Calculated properties

Pd$_{2}$Ni$_{2}$FeZr [Imm2, no. 44] by WC -> density of states within about 0.4 eV of the Fermi level 1.067 states/eV per atom, spin polarisation near the Fermi level -55.99 %, largest spin moment on one atom 2.875 μB